{"formula": "Au2InSi3", "sg": "P-4m2", "xc": "MACE-MPA-0 (machine-learned potential)", "remark": "without LO-TO splitting", "highest Γ-point phonon frequency [cm-1]": 212}
{"formula": "wurtzite AlP", "sg": "P63mc, No. 186", "xc": "GLLB-SC", "computed direct band gap [eV]": 3.926, "measured": "AlP (zincblende, F-43m): smallest direct gap = 3.63 eV (at zone centre, extrapolated to 0 K)"}
{"formula": "GaAl2NP2", "sg": "Imm2, No. 44", "case": "at 6 GPa", "xc": "PET-OMAD-S+D3(BJ) (machine-learned potential)", "volume per atom [Å³ per atom]": 15.5}
{"formula": "SnTeS4", "sg": "C2/m, No. 12", "xc": "PET-OMAD-S+D3(BJ) (machine-learned potential)", "formation enthalpy [eV per atom]": -0.33}